Calculations on an In atom (neighbours O at 2.04, 2.06, 2.07 and 2.12 Å; nearest metal Zn at 3.31 Å; 2.55 Å from the defect) at an O vacancy (charge +2; the missing O was bonded to 3 In and 1 Ga; nearest metals Ga at 2.1 Å, In at 2.4 Å, In at 2.4 Å, In at 2.6 Å and In at 3.1 Å) in amorphous InGaZnO4 of low density (5.53 g/cm³) with HSE06 on r2SCAN geometries (remark: such values missed their lab check, which had only other elements; a learned potential made the glass; the sign means little, as η is near 1) yield a ¹¹⁵In quadrupole coupling C_Q (eQV_zz/h) of -214 MHz and a quadrupolar asymmetry parameter η_Q of 0.95.